Calculated properties

1. Pt4BaB4 (space group I4/m), Al replacing B, 1 in 12: r²SCAN+SOC (remark: doubtful: it includes the strain energy of another functional's geometry) energy of substitution -0.59 eV
2. Hf3S2SeTe3 (space group Cm), Ta substituting for Hf (next to 2 S, 1 Se and 3 Te), 1 in 9: HSEsol DOS within ~0.4 eV of EF 0.214 states/eV per atom
3. Al8PAs7 (space group R3), Si replacing P, 1 in 4: r²SCAN+D3(BJ)-ATM (remark: doubtful: the k-mesh, or the interpolation on it, may be too coarse) net spin magnetization integrated over the cell 0.250 μB, max. atomic spin moment ms 0.046 μB
4. AuPt6W (space group P4/mmm), neutral W-on-Au antisite defect, 32-atom cell: DFT-r2SCAN DOS within ~0.4 eV of EF 0.668 states/eV per atom
5. Sn2Te5 (space group C2/m), (010) surface plane, 4.3 Å film: DFT-PBEsol surface energy per unit area 0.35 J/m^2
6. Zn3Ag4 (space group I4/mmm): DFT-PBEsol frequency of the lowest Γ-point optical mode (negative values denote imaginary frequencies) 66.16 1/cm
7. ScZrCoSi2 (space group C2/m), neutral Co-on-Zr antisite, 30-atom cell: DFT-r2SCAN DOS within ~0.4 eV of EF 0.513 states/eV per atom, degree of spin polarisation around EF 6.45 %, net spin magnetization integrated over the cell 5.713 μB, max. atomic spin moment ms 1.815 μB
8. HfPtNiIn (space group F-43m), (110) surface, 11.3 Å film: DFT-PBEsol surface energy per unit area 1.56 J/m^2
9. Si6C5Ge (space group Pm), neutral C vacancy (site 4 of 5), 24-atom cell: DFT-HSE06 DOS within ~0.4 eV of EF 0.092 states/eV per atom
10. Ag2YLa (space group Fm-3m), (110) surface plane, 13.0 Å film: DFT (LDA) DOS within ~0.2 eV of EF 1.075 states/eV per atom
11. Al4Pt3TiY2 (space group P-4m2): r²SCAN+D3(BJ)-ATM DOS within ~0.4 eV of EF 0.637 states/eV per atom
12. Sr4Sn2Bi5 (space group P2/m), (001) surface, 9.9 Å film: MS0 computed energy gap 0.00 eV